Computed values

DFT-HSE06 run on In2Ga3P2As3 [Imm2], +2% biaxial strain in the (001) plane finished: computed VBM–CBM gap = 1.00 eV
DFT-HSE06 run on AgAu3 [I4/mmm] finished: computed VBM–CBM gap = 0.00 eV
r2SCAN+SOC run on cubic perovskite MoBaO3 finished: computed VBM–CBM gap = 0.00 eV
HSEsol run on Sn5Ge4Si3 [P3m1] finished: computed VBM–CBM gap = 0.00 eV